First-principles data

formula  symmetry  functional  shear modulus (Hill average) [GPa]  Young's modulus (Hill average) [GPa]  highest zone-centre vibration of the computed cell [cm⁻¹]  energy of mixing from Li2BaAs2 and Li2BaP2 in the I4/mmm structure [meV/atom]  Poisson's ratio (Hill average)  longitudinal speed of sound in a polycrystal [km/s]
Li<sub>4</sub>Ba<sub>2</sub>As<sub>3</sub>P  Amm2  PET-OMAD-S (machine-learned potential)  32.41  76.97  370.3  4.221  0.187  4.356